First-principles data

When AlCu3As2 (space group Cm) is calculated with r2SCAN+rVV10, the ΔHf is -0.17 eV/atom.

When VOSe (space group C2/m) is calculated with r2SCAN+rVV10, the ΔHf is -1.69 eV/atom.

When Cd3Na2S6 (space group C2) is calculated with r2SCAN+rVV10, the ΔHf is -0.73 eV/atom.

When MgTeO3 (space group R-3) is calculated with r2SCAN+rVV10, the ΔHf is -1.94 eV/atom.

We ran r2SCAN+U+rVV10 on CoLaGeO5 (space group Pbam) (no spin) and found that its ΔHf is -2.34 eV/atom.

We ran r²SCAN on LaRuSiO5 (space group P21) (no spin) and found that its ΔHf is -2.62 eV/atom.

We ran r2SCAN+U+rVV10 on TiGa2O4Se (space group I222) and found that its ΔHf is -2.24 eV/atom.

When FeCoAg2 (space group P4mm) is calculated with r²SCAN, the ΔHf is 0.06 eV/atom.

When tetragonal spinel copper(II) ferrite is calculated with r2SCAN+U, the ΔHf is -1.35 eV/atom. In the lab, CuFe2O4 (phase not stated) shows a formation enthalpy of -231.35 kcal/mol (298 K).

We ran r2SCAN+rVV10 on NbSbSe4 (space group P2_1/m) and found that its ΔHf is -0.59 eV/atom.

When Cu2NiW (space group P-3) is calculated with r²SCAN, the ΔHf is 0.05 eV/atom.

We ran r²SCAN on Ca2Fe6O11 (space group R-3m) and found that its ΔHf is -1.94 eV/atom.

We ran r2SCAN+rVV10 on InCu2BiTe4 (space group C2/m) and found that its ΔHf is -0.23 eV/atom.

When Al2ZnMn (space group P4/mmm) is calculated with r²SCAN, the ΔHf is -0.12 eV/atom.

When GaInSeS (space group R3m) is calculated with r2SCAN+rVV10, the ΔHf is -0.68 eV/atom.

When RuIrSn6 (space group Cmce) (no spin) is calculated with r²SCAN, the ΔHf is -0.09 eV/atom.

When FeMnB (space group Fddd) is calculated with r²SCAN, the ΔHf is -0.21 eV/atom.

We ran r²SCAN on TiZr5N2 (space group Pmma) and found that its ΔHf is -1.04 eV/atom.

We ran PBEsol on Mn3RuN (space group P-4m2) and found that its ΔHf is -0.17 eV/atom.

We ran r2SCAN+U+rVV10 on BiCoGeO5 (space group P21/c) and found that its ΔHf is -1.55 eV/atom.

We ran r2SCAN+rVV10 on WZn3As4 (space group P-1) and found that its ΔHf is -0.08 eV/atom.

We ran r2SCAN+rVV10 on Si2Se3 (space group P-1) and found that its ΔHf is -0.44 eV/atom.

When TaMnN (space group P4/nmm) is calculated with PBEsol, the ΔHf is -0.79 eV/atom.

When Ta7B2 (space group Pmmm) is calculated with r²SCAN, the ΔHf is -0.39 eV/atom.